Computed values

Calculations on O on C's site next to O on C's site in 4H-SiC in P63mc (4H polytype, charge +1, spin 1/2, on the hexagonal site of C and the hexagonal site of C, about C1 symmetry, nucleus: C with 4 Si at 1.87 to 1.89 Å, 1.87 Å from the atom with the most spin) with DD-PBE0 on HSE06 geometries (remark: this charge is never the stable one) yield an isotropic ¹³C hyperfine coupling a of 33.4 MHz, an axial ¹³C hyperfine coupling b (A∥ = a + 2b) of 5.57 MHz and a net spin on the atom (in its Voronoi cell) of 0.065 electrons.